4H-carborundum, B-N pair (B(C)–N(C)), 4H polytype, charge +1, spin 1/2, on the hexagonal site of C and the quasi-cubic site of C, about C1 symmetry, nucleus: Si with 3 C at 1.87 to 1.91 Å and 1 B at 1.98 Å, 1.98 Å from the atom with the most spin | DD-PBE0 on HSE06 geometries | local spin population from Voronoi analysis 0.049 electrons
zircon-type hafnium(IV) silicate, Al in an interstitial position (Alᵢ) | HSE06 (remark: a lower state may be missing; the guest may have taken a host atom's site; the host's gap may be too narrow; this method missed its lab check) | ε(+1/-1) − Ev 5.62 eV | Ec − ε(+1/-1) 1.60 eV
GaAs(110) (initially clean) + 6.7 HF(ads) per nm², A = 1.35 nm² per surface cell | r2SCAN+rVV10 (remark: from a provisional projection) | baseline mean ICOHP per surviving Ga–As back bond, prior to modification, surface Ga that goes on to bond 1 added F -5.45 eV | bond-averaged ICOHP for intact back bonds from surface Ga with 1 added F to neighboring As, after modification -5.10 eV
α-cristobalite SiO₂(101) surface with 4.9 single silanol groups per nm², band of the O-H stretch of weakly hydrogen-bonded OH bonded to Si (one mode per cell) at the reacting site before the step O-H* + SiH3(NiPr2) → O-SiH3* + HNiPr2, A_cell = 1.6 nm² | r2SCAN+rVV10 (remark: such values missed their lab check in r2SCAN+rVV10; rough for a hydrogen-bonded group) | anharmonic wavenumber ν̃_anh (Morse approximation) 3500 cm^-1
one adsorbed Ta atom on an Pt(111) substrate | transition-state theory on RPBE with r2SCAN+rVV10's prefactor (remark: the same calculation in r2SCAN+rVV10 missed its lab check on barriers) | jump rate per path along the easiest diffusion direction at 25 °C 5e+08 s⁻¹ | jump rate per path along the easiest diffusion direction at 100 °C 2.9e+09 s⁻¹ | jump rate per path along the easiest diffusion direction at 250 °C 2.2e+10 s⁻¹ | jump rate per path along the easiest diffusion direction at 400 °C 6.7e+10 s⁻¹
Si₄O₅N₂ in non-crystalline form, reaction Si-O + HF → Si-F + H-O of one molecule with one Si-O bond, initial state with the molecule adjacent, one site selected for a low TS, site geometry: d(Si–O) = 1.64 Å, ∠Si–O–Si = 125°, neighbors: 3 O + 1 N (attacked Si), 2 Si (leaving O) | r2SCAN+rVV10 (remark: a learned potential made the glass) | Bader charge on Si at the site of attack 3.24 e | Bader charge on the leaving O atom -1.62 e | Bader effective charge of the F atom originating from the molecule -0.81 e | net Bader charge on the transferring H 0.74 e
beta-gallium sesquioxide, F on the O site (F(O)), O_3c site (2 oct. Ga nearest neighbors), charge +1 e, defect conc. 1E20/cm³, w/o free-carrier scattering, directional avg. | r2SCAN + T-matrix and Boltzmann transport (remark: this method missed its lab check on dopants that give free carriers; the defect's scattering is probably a little low) | phonon thermal conductivity kph at 300 K for a Casimir length of 20 nm 5.79 W m⁻¹ K⁻¹ | phonon thermal conductivity kph at 300 K for a Casimir length of 100 nm 9.48 W m⁻¹ K⁻¹ | phonon thermal conductivity kph at 300 K for a Casimir length of 1000 nm 14.5 W m⁻¹ K⁻¹
SiCl₄_ads on iridium (111) | rev-vdW-DF2 | maximum Cl–Si bond distance in the adsorbate 2.04 Å
nickel monosilicide (Pnma, No. 62), suspended (010)-oriented film, 0.67 nm in thickness,, thickness: 4 atomic layers, adsorbate: H (ordered, top side only), coverage: 3.5 atoms/nm² | r²SCAN | relaxed interlayer distance between layers 1 and 2 from the top 1.524 Å | relaxed interlayer distance between layers 2 and 3 from the top 1.662 Å | relaxed interlayer distance between layers 3 and 4 from the top 1.574 Å
LaRh₃ (P6₃/mmc, No. 194), relaxed using the r2SCAN functional | r2SCAN + Boltzmann transport with a constant relaxation time (remark: this method missed its lab check on Hall coefficients for a constant mean free path) | low-field Hall coefficient R0 for H ∥ a at T = 295 K -2.27 ×10⁻¹⁰ m³/C | low-field ordinary Hall coefficient RH at 295 K for B ∥ c 1.40 ×10⁻¹⁰ m³/C | low-field ordinary Hall constant at 295 K, averaged over field directions (positive if hole-like) -1.05 ×10⁻¹⁰ m³/C
amorphous Ti₃₅Al₁₅N₅₀ with one added Ag atom, relaxed from the largest voids, site-averaged | r²SCAN (remark: not checked against measurements; a learned potential made the glass) | formation energy with μ_Ag = E(bulk Ag) 1.87 eV
first-formed intermediate in the aqueous reaction of HF₂⁻ with the SiO₂ model cluster SiF₃-OSiF₃ that breaks the silicon–oxygen bond, 3 further explicit waters, etchant at 1 mol/L, associative path; at this point: adduct | B3LYP-D4/C-PCM | Si-O bond distance (bond to the leaving group) 1.679 Å
Co(CH₃NC(CH₃)NCH₂)* on Co/Si-terminated CoSi(100) | rev-vdW-DF2 | shortest interfacial Co–Si bond, adsorbate Co to surface Si 2.16 Å | shortest Co(adsorbate)–Co(surface) bond length 2.54 Å | shortest interfacial C–Si bond, adsorbate C to surface Si 1.94 Å | shortest interfacial N–Co bond, adsorbate N to surface Co 1.95 Å | maximum Co–N bond distance in the adsorbate 2.01 Å | maximum C–N bond distance in the adsorbate 1.47 Å
V_O near the interfaces of a HfO₂/SiO₂ bilayer on Si(001), 2.1 Å into the amorphous SiO2 from interface 3, the second interface of SiO2 with HfO2, total charge 0, reaction: Si-Si + H2 → Si-H + H-Si | HSE06 + transition-state theory with a kT/h prefactor (remark: one path at one site in one model; may include a change elsewhere in the stack; not checked against measurements) | base-10 logarithm of the zero-point-corrected forward rate in s⁻¹ at 125 °C -11.4 | base-10 logarithm of the zero-point-corrected forward rate in s⁻¹ at 400 °C -1.2 | log10 of the backward rate constant in s⁻¹, including ZPE correction, at 125 °C -29.9 | log10 of the backward rate constant in s⁻¹, including ZPE correction, at 400 °C -12.2
elemental lead (Fm3̄m, No. 225), {100}-microfaceted close-packed step (A step) on the (111) surface, obtained from the unreconstructed stepped (223) surface with single-layer steps and 14.1 Å terraces | PBEsol (remark: rough, as it depends on the slab's thickness; such dipoles came out smaller than the few measured ones) | step dipole moment per repeat unit (positive when it reduces the work function) -0.016 D
P63mc phase of ZnO incorporating 2.6×10²¹ Ca atoms per cm³ in place of 6.25% of its Zn atoms, neutral dopants on a regular lattice, r2SCAN cell of the dopant-free crystal | r²SCAN (remark: not checked against measurements) | average relative change in lattice parameter for an unconstrained cell 0.809 % | relative change in lattice parameter c on relaxing the cell 0.735 % | relative change in lattice parameter perpendicular to c at zero stress 0.846 % | relative change in lattice parameter per unit dopant concentration 3.06 Å³ | calculated band gap change due to dopant-induced lattice strain alone -0.035 eV
bare (001)-oriented monoclinic WO₃ surface, ordered monolayer of the thiol C12H26S (R-SH → RS* + H*, R = dodecyl, H* on a surface anion) | BEEF-vdW on rev-vdW-DF2 geometries (remark: not checked against measurements; a small difference, which magnifies errors; at one density or more, protons moved, so the layer isn't quite the equation's product) | differential reaction energy per molecule from 1.84 to 3.69 molecules/nm² (negative = favorable) -1.4 eV
pair of neutral Mn and Pt atoms in vacuum, most stable electronic state found | scalar-relativistic r2SCAN | HOMO eigenvalue at an interatomic distance of 0.7 Å -4.52 eV | HOMO eigenvalue at an interatomic distance of 0.8 Å -4.07 eV | HOMO eigenvalue at an interatomic distance of 0.9 Å -4.17 eV | HOMO eigenvalue at an interatomic distance of 1 Å -4.29 eV | HOMO eigenvalue at an interatomic distance of 1.1 Å -4.17 eV | HOMO eigenvalue at an interatomic distance of 1.2 Å -3.02 eV
the reaction CH3OH* → CH2OH* + H* on Ru(0001) precovered with 1.9 (EtCp) per nm², 1.59 nm² cell | harmonic transition-state theory on rev-vdW-DF2 (remark: this method missed its lab check on clean surfaces' barriers; any barrier to entering the layer is left out) | common logarithm of the reaction probability per surface collision from the gas phase at 300 °C, layer blocking not included -4.7
aluminum substituting for zinc near the interface of amorphous HfO₂ on amorphous InGaZn₄O₇, 6.8 Å from interface 1 on the amorphous InGaZn₄O₇ side | TASK (remark: one site in one model; shallow levels aren't counted) | thermodynamically stable charge state for all Fermi levels in the gap of amorphous InGaZn₄O₇ 1 e
amorphous In-Ga-Zn-O (In:Ga:Zn = 1:2:1), Zn atom (neighbours O at 1.92, 1.93, 1.94 and 1.99 Å; nearest metal Ga at 3.01 Å; 4.82 Å from the defect) at an O vacancy (charge +1; the missing O was bonded to 2 Ga and 1 Zn; nearest metals Zn at 1.8 Å, Ga at 1.9 Å, Ga at 2.3 Å, Ga at 2.9 Å and Ga at 3.6 Å) | LAK on r2SCAN geometries (remark: a learned potential made the glass; this form is never the stable one in HSE06) | spin-up minus spin-down s-electron count in the atomic PAW sphere 0.003 electrons | np↑ − np↓ within the atomic PAW sphere 0.003 electrons | d-orbital spin population in the atom's PAW sphere 0.003 electrons
gaseous MoCpF2, name: (cyclopentadienyl)difluoromolybdenum | ωB97X-D3(BJ) (remark: a ground state's spin is unsure) | smallest molybdenum–carbon internuclear separation (central atom to ligand) 2.325 Å | longest Mo–C distance from the central atom to a ligand 2.368 Å | molybdenum–fluorine distance (centre to ligand) 1.914 Å | Cnt–Mo–F angle (Cnt = cyclopentadienyl centroid) 135 deg | F-Mo-F bond angle 89 deg
O-graphene system (single atom, defect-free sheet, no substrate) | RPBE-D3(0) on r2SCAN+rVV10 geometries (remark: r2SCAN+rVV10 missed the one such barrier measured; bonds of the sheet break open; partly strain, at r2SCAN+rVV10's lattice constant) | relative energy ΔE at the permeation TS (vs. free atom) 3.41 eV | energy relative to ½ O2 (at the transition state for passing through) 6.30 eV
Y-substituted Al₀.₇₅Sc₀.₂₅N in the layered hexagonal phase, kept flat, with Y at 16.7% cation-site occupancy, epitaxially strained to the (0001) plane of the wurtzite phase at +3% biaxial strain, single Al₂₈Sc₁₂Y₈N₄₈ SQS | PBEsol (remark: not checked against measurements) | unit-cell dimension a 3.459 Å | c lattice parameter 4.478 Å
gaseous Te(iPr)2, name: diisopropyltellurium | PBE0-D3(BJ)//ωB97X-D3(BJ) (remark: not checked against measurements) | IP_vert 7.40 eV | adiabatic ionisation energy 7.34 eV
the gas-phase silylation Ru(C2H5)Cp(CO)2 + Si2H6 → Ru(SiH3)Cp(CO)2 + SiH3CH2CH3 | ωB97M-V//ωB97X-D3(BJ) | Eckart-barrier tunneling enhancement factor at the highest saddle point at 100 °C 1 | Eckart-barrier tunneling enhancement factor at the highest saddle point at 200 °C 1 | Eckart-barrier tunneling enhancement factor at the highest saddle point at 300 °C 1 | Eckart-barrier tunneling enhancement factor at the highest saddle point at 400 °C 1
amorphous Ga-Zn oxide (Ga:Zn = 1:1), O vacancy holding two H (charge +1; as two H on metals; the missing O was bonded to 2 Ga and 1 Zn; nearest metals Ga at 2.0 Å, Zn at 2.0 Å, Ga at 2.4 Å, Zn at 3.1 Å and Ga at 3.2 Å) | LAK on r2SCAN geometries (remark: not checked against measurements; a learned potential made the glass; the structure isn't a minimum in HSE06; this form is never the stable one in HSE06) | rms EPR linewidth ΔB_rms (whole pattern, In, Ga and H hyperfine structure) 14.0 mT | overall ESR hyperfine broadening from In, Ga and H nuclei (standard deviation σ, single dominant nucleus excluded) 8.9 mT | participation ratio P of the spin distribution (~160-atom cell, whole cell = 1) 0.049
C54 TiSi2 (Fddd), V migration by the vacancy mechanism, path: the lowest for long-range travel along one line, on Ti's site, paired with a vacancy of Ti | RPBE (remark: a rival form or path lies close; not checked against measurements) | migration volume (positive if pressure raises the barrier) 11.5 Å³ | dE_m/dε for in-plane biaxial strain, (001) plane (ε > 0 in tension) -158 meV/% | change in migration barrier per unit tensile strain, uniaxial stress along [100] -69 meV/%
reaction of adsorbed Al(N(CH₃)₂)3 with adsorbed IrCl(CO)₃ to give adsorbed Al(N(CH₃)₂)3Cl and Ir(CO)₃ on the Al/Ir-terminated (110) surface of IrAl | rev-vdW-DF2 (remark: this method missed its lab check; a much lower path may exist) | activation energy relative to the separately adsorbed reactants 1.26 eV
gas-phase reaction Hf(CH3)2Cp2 + SiF(OSiH3)3 → Hf(CH3)Cp2F + Si(CH3)(OSiH3)3, second reactant: a molecular model of a fluoride; surface modeled: silica | transition-state theory with Eckart tunneling on PBE0-D3(BJ)//ωB97X-D3(BJ) (remark: not checked against measurements) | log₁₀ of the rate coefficient in cm³ molecule⁻¹ s⁻¹ at 100 °C in the high-pressure limit -29.4 | log₁₀ of the rate coefficient in cm³ molecule⁻¹ s⁻¹ at 200 °C in the high-pressure limit -26.9 | log₁₀ of the rate coefficient in cm³ molecule⁻¹ s⁻¹ at 300 °C in the high-pressure limit -25.2 | log₁₀ of the rate coefficient in cm³ molecule⁻¹ s⁻¹ at 400 °C in the high-pressure limit -24.0
bare Cu(111), reaction MoCl5 → MoCl4* + Cl* at a full inhibitor layer of acetic acid (bound by AcOH → C2H3O2* + ½ H2; 6.7 per nm²), less one molecule per cell,, 1.48 nm² cell | rev-vdW-DF2//r2SCAN+rVV10 (remark: not checked against measurements; the inhibitors move aside, over an unknown barrier; the top may be a constrained point on the way into the layer) | transition-state energy relative to the separated reactants -0.85 eV | inhibitor-induced shift in transition-state energy (inhibited minus uninhibited surface, each at its best site) 1.54 eV
gaseous TaEt, name: ethyltantalum | ωB97X-D3(BJ) | Hirshfeld charge on Ta 0.14 e | net Hirshfeld charge on the Et ligand -0.15 e | Hirshfeld spin population on the Ta atom 1.94 | Hirshfeld ρ_spin(C₂H₅) 0.06